Calculated properties

Q: What does HSE06 give for a vacancy of Ga next to a vacancy of N in wurtzite GaN (P63mc) (charge +2, spin 1, about Cs symmetry, nucleus: Ga with 4 N at 1.93 to 1.94 Å, 1.93 Å from the atom with the most spin, mean of 2 alike) (remark: the isotropic part lacks core polarization)?
A: The ⁶⁹Ga isotropic hyperfine coupling is -49.3 MHz and the ⁶⁹Ga anisotropic hyperfine parameter b (A∥ = a + 2b) is 2.20 MHz.